{"formula": "near-interface C dangling bond backed by three Si, SiO₂ on the polar faces of 4H-SiC, model 3", "case": "0.9 Å into the 4H-SiC from interface 2, the C face, (000-1), of 4H-SiC against SiO2", "xc": "HISS", "remark": "one site in one model; one charge is only metastable; the same calculation in HSE06 failed its lab check", "transition level above valence band of 4H-SiC (+1/0) [eV]": -0.19}